Computed values

Q: What does LAK on r2SCAN geometries give for an H atom (of a hydroxyl; nearest O at 0.981 and 2.11 Å; its O has In at 2.19 Å (which has 6 O), In at 2.20 Å (6 O), Zn at 2.27 Å (4 O)) at interstitial H (charge +1; as a hydroxyl; nearest metals In at 2.6 Å, In at 2.6 Å, Zn at 2.8 Å, Ga at 3.0 Å and Ga at 3.0 Å) in amorphous InGaZnO4 with a low mass density of 5.53 g cm⁻³ (remark: such values missed their lab check, which had only other elements; a learned potential made the glass)?
A: The ²H quadrupole coupling C_Q (eQV_zz/h) is 0.251 MHz and the quadrupolar asymmetry parameter ηQ is 0.05.